First-principles data

BiKO2 [C2/c, monoclinic] | DFT (r2SCAN) | formation energy: -1.5 eV/atom